DFT results

Crystal, System, Method, Remark, Formation energy change ΔE_form of the defect in charge state 0 for a -1.5% hydrostatic change in cell volume [meV], Formation energy change ΔE_form of the defect in charge state 0 for a +1.5% hydrostatic change in cell volume [meV], Formation enthalpy change of the defect in charge state 0 with -2% equibiaxial strain in the (001) plane [meV], Formation enthalpy change of the defect in charge state 0 with +2% equibiaxial strain in the (001) plane [meV], "Change in defect formation energy at -1% strain under uniaxial stress along [100] for charge state 0, most favorable orientation [meV]", "Change in defect formation energy at +1% strain under uniaxial stress along [100] for charge state 0, most favorable orientation [meV]"
AlN, "O-Be pair (O_N–Be_Al), most stable configuration of each charge state", DFT-HSE06, not checked against measurements, -85, 77, -143, 75, -57, -2